Q: What does r2SCAN give for a dilute Pd solute in GeHf [No. 62]?
A: The enthalpy of solution of Pd is -0.10 eV, the ΔH_sol(Pd) at saturation is 1.08 eV, the change in crystal volume on incorporating a single palladium impurity is 2.9 Å³ and the Pd–vacancy binding energy is 0.20 eV.